DFT-r2SCAN predicts that TiPdSi (Pnma) has a mean atomic volume of 14.7 Å3/atom.
DFT-r2SCAN predicts that PtAuZn2 (P4/mmm) has a mean atomic volume of 14.9 Å3/atom.
r²SCAN+rVV10 predicts that LiClF2 (C2/c) has a mean atomic volume of 14.0 Å3/atom.
r²SCAN+rVV10 gives B2SO6 (I-42d) a mean atomic volume of 9.6 Å3/atom.